Computed values

HSE predicts that a Cr-for-B substitution (CrB) in zinc-blende boron nitride (charge -2, spin 5/2, about Td symmetry, nucleus: Cr with 4 N at 1.88 Å, part of the defect and with the most spin) (remark: transition-metal guests' couplings missed their lab check; the orbital term is left out, and may be large) has a smallest-magnitude principal value of the ⁵³Cr hyperfine tensor of 13.7 MHz, a middle ⁵³Cr hyperfine tensor eigenvalue (ordered by absolute value) of 13.7 MHz, a largest-magnitude principal HFCC Aii(⁵³Cr) of 13.7 MHz and a core contribution to the hyperfine constant A_iso(⁵³Cr) of 38.5 MHz.